HfO2 (hafnium oxide) (No. 29), C_O, charge +3, at a 4-fold site of O, C1 symmetry, local vibrational mode: the highest of 2
functional: HSE06 at r2SCAN's lattice
remark: its lab check passed, but had no case like this
harmonic wavenumber: 1101 1/cm

otherwise H-terminated Si(110), band of the umbrella of CH3 bonded to Si (one mode per cell) at the reacting site after the step SiH3CH3(g) → SiH3* + CH3* (at two bonded surface atoms (bare Si and bare Si)), 1.3 nm² cell
functional: rev-vdW-DF2
remark: the product may have lower forms
harmonic wavenumber: 1219 1/cm

α-cristobalite SiO2(101) slab bearing 4.9 single silanols (≡Si-OH) per square nanometer of surface, band of the O-H stretch of weakly hydrogen-bonded OH bonded to Si (the lower in wavenumber of 2 such; 3 modes per cell) at the reacting site before the step O-SiMe3* + WF6 → O-WF5* + SiMe3F (earlier: SiMe3(NMe2) binds at O-H and loses NMe2 as HNMe2), 1.6 nm² cell
functional: rev-vdW-DF2
remark: such values missed their lab check in r2SCAN+rVV10
mean harmonic wavenumber weighted by IR intensity: 3536 1/cm

Mo(110) with 0.5 ML O in threefold hollows, (2×1), gain peak (mostly the up-and-down vibration of H bonded to three Mo) in the infrared difference spectrum (after less before, reacting groups only, field normal to the surface, 20 cm-1 line width) of the step N2H4 → NHNH2* + H* (N2H4 dissociates at a bond to H), 1.1 nm² cell
functional: r2SCAN+rVV10
remark: such values missed their lab check in r2SCAN+rVV10; the product may have lower forms
harmonic wavenumber: 1485 1/cm

β-Si3N4(0001) with 6.0 Cl and 6.0 NH per nm², band of the antisymmetric Si-N stretch of NH bonded to two Si (mixed with the bend of NH bonded to two Si; 9 modes per cell), 1.5 nm² cell
functional: PBEsol
remark: such values missed their lab check in r2SCAN+rVV10
mean harmonic wavenumber weighted by IR intensity: 942 1/cm

bare (0001) surface of α-Al2O3, band of the rock of CH3 bonded to N (mixed with the antisymmetric deformation of CH3 bonded to N; the highest in wavenumber of 4 such; one mode per cell) at the reacting site after the step SiMe2(NMe2)2 → SiMe2(NMe2)* + NMe2*, 1.4 nm² cell
functional: PBEsol
remark: such values missed their lab check in r2SCAN+rVV10; other bonds also changed, which the equation doesn't show; the product may have lower forms
harmonic wavenumber: 1238 1/cm

Ru(0001) with hcp-site O at one-quarter-monolayer coverage in a (2×2) arrangement, band of the skeletal bend at C bonded to three C, Pt and Ru (mixed with the skeletal bend at CH bonded to two C and Pt; Ru-C stretch of CH2 bonded to C and Ru; the 3rd highest in wavenumber of 4 such; one mode per cell) at the reacting site after the step Pt(MeCp)Me3 → C9H15Pt* + H* (Pt(MeCp)Me3 dissociates at a C-H bond of the ring's methyl), 1.0 nm² cell
functional: r2SCAN+rVV10
remark: such values missed their lab check in r2SCAN+rVV10; the product may have lower forms
harmonic wavenumber: 443 1/cm
harmonic vibrational frequency upon H-to-D isotopic substitution: 409 1/cm